- ordered Sn0.5Ge0.5SSe (No. 11): rVV10 lowest zone-center optical phonon frequency (negative if imaginary) 26.82 cm^-1
- FeCo4Al3 (P4/mmm): PET-OMat-S (machine-learned potential) lowest zone-center optical phonon frequency (negative if imaginary) 121.9 cm^-1
- Ba2CoB2O6 (No. 12): GGA-PBEsol (remark: not the ground state) lowest zone-center optical phonon frequency (negative if imaginary) -317.9 cm^-1
- Pd2Cu7 (No. 162): MEAM (force field) lowest zone-center optical phonon frequency (negative if imaginary) 97.11 cm^-1
- ZrPtSSe3 (Pm): PET-OMAD-S+D3(BJ) (machine-learned potential) lowest zone-center optical phonon frequency (negative if imaginary) 80.91 cm^-1
- Y2Ni3 (No. 64): GGA-PBEsol lowest zone-center optical phonon frequency (negative if imaginary) 70.61 cm^-1
- Sr3SeTe2 (Immm): GGA-PBEsol lowest zone-center optical phonon frequency (negative if imaginary) 62.67 cm^-1
- SrCa4Mg (P4/mmm): PET-MAD-S 1.6 (machine-learned potential) lowest zone-center optical phonon frequency (negative if imaginary) 57.06 cm^-1
- MoCo8 (No. 139): PET-OMat-S (machine-learned potential) lowest zone-center optical phonon frequency (negative if imaginary) 147.4 cm^-1
- ordered Ga0.75Al0.25As0.75Sb0.25 (No. 160): GGA-PBEsol lowest zone-center optical phonon frequency (negative if imaginary) 41.41 cm^-1
- ordered In0.4Ga0.2Al0.4As (No. 44): GGA-PBEsol lowest zone-center optical phonon frequency (negative if imaginary) 45.65 cm^-1
- ZrPt4Pd (No. 63): GGA-PBEsol lowest zone-center optical phonon frequency (negative if imaginary) 79.10 cm^-1
- B5P2AsSb2 (No. 160): GGA-PBEsol lowest zone-center optical phonon frequency (negative if imaginary) 73.24 cm^-1, mean high-frequency relative permittivity 10.46, directionally averaged long-wavelength refractive index 3.234
- Au3AgCu2 (P4/mmm): PET-OMat-S (machine-learned potential) lowest zone-center optical phonon frequency (negative if imaginary) 50.50 cm^-1
- WCrFeAl (No. 216): PET-OMat-S (machine-learned potential) lowest zone-center optical phonon frequency (negative if imaginary) 169.5 cm^-1
- magnesium selenate (No. 82): GGA-PBEsol lowest zone-center optical phonon frequency (negative if imaginary) 95.12 cm^-1